Calculations on the (101) surface of SrCa3Zn2 [P4/mmm] (14.3 Å film) with r2SCAN meta-GGA yield a workfunction of 3.0 eV.